Computed values

Ca₃CdO₄ (Imm2) was studied in r²SCAN, where its ρ equals 3.84 g/cm³, its energy relative to the most stable decomposition products equals 91 meV/atom and its atomization energy per atom equals 4.98 eV/atom.
magnesite (MgCO₃) was studied in HSE06, where its enthalpy of formation equals -2.12 eV/atom. Measurements on it find a formation enthalpy of -266 kcal/mol, or -2.31 eV/atom (298 K).
Within r²SCAN+rVV10, NiBSe₃ (C2/m) is found to have a magnetic moment per atom of 0.00 μB/atom.
Within r²SCAN+rVV10, the (201) SbAsTe₃ surface (C2/m) is found to have a γ_surf of 0.24 J/m2.